First-principles data

crystal, space group, case, theory, result
monoclinic Al2Te2ClI, No. 8, "neutral v_Cl defect, 36-atom cell", DFT (LDA), net magnetic moment of the simulation cell (spin only) 1 μB; highest spin magnetic moment among all atomic sites 0.168 μB
tetragonal V4Al5 (001) surface, No. 139, 7.1 Å film, DFT-r2SCAN, electronic density of states near the Fermi level (within about 0.2 eV) 0.696 states/eV per atom
orthorhombic BeCdSe2, No. 33, "Sb_Se defect (site 1 of 2), 1 in 16", DFT-r2SCAN, lattice parameter a 6.759 Å; lattice parameter b 8.092 Å; c 6.602 Å; avg. dopant–NN distance (2 neighbors) 2.404 Å; ΔV_atom/V_atom 1.536 %
cubic Cr6GaGe, No. 200, "Sn_Ga defect, 1 in 4", DFT-r2SCAN, lattice parameter a 4.577 Å; avg. dopant–NN distance (12 neighbors) 2.636 Å; ΔV_atom/V_atom 1.834 %